First-principles data

Formula  System  Theory  N–Br distance [angstrom]
gaseous NBr⁻  quartet, in loosely held pieces, anion of: nitrogen monobromide  ωB97X-D3(BJ)  2.952